First-principles data

InGaAs (24.4% In) in F-43m, substitutionally disordered alloy
functional: HSE06
bandgap calculated with spin–orbit coupling (SOC): 1.00 eV
calculated band gap bowing parameter: 0.56 eV

Zr0.875Sn0.125O2 in P2_1/c, substitutionally disordered alloy
functional: HSE06
bandgap calculated with spin–orbit coupling (SOC): 5.08 eV